Calculated properties

- N on O's site in amorphous In-Zn oxide (In:Zn = 2:1), at an O site originally bonded to In at 2.10 Å, In at 2.18 Å, In at 2.26 Å, In at 2.26 Å, Fermi level at the conduction band minimum, against ½N2 and ½O2: HISS (remark: a learned potential made the glass; not checked against measurements, and a related check on crystals missed; one site in one model) formation energy (charge +1) 5.36 eV, formation energy (charge -1) 4.34 eV